A barium dopant on a gold site in AuInS in P2₁/c was studied in r2SCAN with HSE06 band edges (remark: further charges may be stable), where its transition level ε(+/0) measured from the VBM equals 1.37 eV and its transition level ε(+/0) measured down from the CBM equals 0.02 eV.
Al on Zn's site in Y2ZnSe4 in Fd-3m was studied in r2SCAN+rVV10 with HSE06 band edges (remark: Its formation energy is below zero at every Fermi level, so either the crystal takes up this defect in bulk, or a competing phase that would limit it isn't listed), where its transition level ε(+/0) measured from the VBM equals 1.04 eV and its transition level ε(+/0) measured down from the CBM equals 0.01 eV.
An aluminum dopant on a hafnium site in HfTi₃O₈ in P1̄ was studied in r2SCAN with HSE06 band edges, where its transition level ε(+/-) measured from the VBM equals 1.20 eV and its transition level ε(+/-) measured down from the CBM equals 2.86 eV.
An antimony dopant on a tellurium site in ZnTe was studied in r2SCAN+rVV10 with HSE06 band edges (remark: further charges may be stable), where its transition level ε(0/-) measured from the VBM equals 0.55 eV and its transition level ε(0/-) measured down from the CBM equals 1.77 eV.
F on S's site in Li4P2S6 in P-3m1 (site 6i at 0.44 0.56 0.75) was studied in r2SCAN with HSE06 band edges (remark: further charges may be stable), where its transition level ε(+/-) measured from the VBM equals 1.61 eV and its transition level ε(+/-) measured down from the CBM equals 2.11 eV.
Antisite tellurium on the scandium sublattice in ScVTe₂O₈ in P2₁/c was studied in r2SCAN+rVV10 with HSE06 band edges, where its transition level ε(3+/+) measured from the VBM equals 1.69 eV, its transition level ε(3+/+) measured down from the CBM equals 2.31 eV, its transition level ε(+/0) measured from the VBM equals 2.98 eV and its transition level ε(+/0) measured down from the CBM equals 1.02 eV.
Al on Zr's site in Ba6SrZr(BO3)6 in R-3 was studied in DD-RSH-CAM (remark: further charges may be stable), where its transition level ε(0/-) measured from the VBM equals 2.22 eV and its transition level ε(0/-) measured down from the CBM equals 5.74 eV.
Within HSE06, interstitial lithium in vysotskite (PdS) in P4₂/m is found to have a transition level ε(+/0) measured from the VBM of 0.83 eV and a transition level ε(+/0) measured down from the CBM of 0.02 eV.